Q: What does the study of a defect (r²SCAN+rVV10, against HSE06's band edges) give for Si on O's site in α-PtO2 in P-3m1?
A: The ΔHf of the defect at EF = E_VBM + Eg/2 in its most favorable growth limit is 8.94 eV.

Q: What does the study of a defect (r²SCAN+rVV10, against HSE06's band edges) give for aluminum substituting for silicon in CdCuAgSiTe4 in I-4?
A: The ΔHf of the defect at EF = E_VBM + Eg/2 in its most favorable growth limit is 0.13 eV.